Task: estimate the HSE06-D3(BJ)//r²SCAN+rVV10 result for RuO4 adsorbed on dried amorphous SiO2, with strained, exposed Si and 1.4 free OH per nm² (1.45 nm² cell) (remark: not checked against measurements; one patch of a glass that a learned potential made; the slab has a lower form).
Answer: energy change on adsorption of the intact molecule (negative if bound) -0.73 eV